First-principles data

Nb2CN (Pmm2), neutral Nb vacancy (next to 4 C and 2 N), 32-atom cell, from the pure elements by DFT (PBEsol) -> ΔE$_f$ 4.8 eV